Computed values

| Compound | Symmetry | Method | Remark | Θ_D (elastic) [K] |
|---|---|---|---|---|
| TaCoPtAl₅ | Pmm2 | hybrid DFT (HSE06) | - | 431.4 |
| IrCo | Pm3̄m | DFT (r2SCAN) | not the ground state | 349.9 |
| TiNiGe | P-6m2 | hybrid DFT (HSE06) | - | 472.0 |
| Al₆N₄PAs | P3m1 | DFT (r2SCAN) | - | 633.6 |
| Cr₃W₆Re₂ | C2/m | DFT-PBEsol | - | 388.1 |
| Ca₃SeTe₂ | P3̄m1 | hybrid DFT (HSE06) | - | 274.6 |
| MgGaAlSe₃Te | P1 | DFT (r2SCAN) | - | 237.0 |
| Ag₂SnGeTe₄ | Fmm2 | DFT-PBEsol | - | 150.4 |
| Ta₂Mn | I4/mmm | hybrid DFT (HSE06) | - | 402.9 |
| D022-TiNi₃ | - | MEAM (force field) | - | 467.6 |
| Li₇In | P1̄ | DFT (r2SCAN) | - | 289.6 |
| Mg₅ZnS₄Te₂ | P3m1 | DFT-PBEsol | - | 240.4 |